Computed values

According to HISS, an O vacancy with added F near the interface of monoclinic HfO<sub>2</sub>(001) on amorphous SiO<sub>2</sub> (0.2 Å into the monoclinic HfO2 from interface 1) (remark: one site in one model; the defect moves or rebonds away from this site; includes a wider rearrangement of the stack; its depth differs with its charge; the same calculation in HSE06 missed its lab check) has a defect level (+1/-1) measured from the valence band edge of monoclinic HfO<sub>2</sub> of 5.09 eV.